According to hybrid DFT (HSE06), the (010) Ag₂CdSnS₄ surface (Pc) (outermost layer AgCdS₂, subsurface SnS, from the bulk band edges) has an ionization potential of 6.45 eV. According to r2SCAN with HSE06 band edges, the Va_B defect in boron nitride (F4̄3m) (remark: further charges may be stable) has a transition level above valence band (-2/-3) of 4.25 eV and a transition level below conduction band (-2/-3) of 1.55 eV.